| compound | space group | system | functional | ionization potential [eV] |
|---|---|---|---|---|
| Ge₂Sc₂Se₅ | P-3m1, no. 164 | freestanding sheet, 2L | DFT-r2SCAN | 5.9 |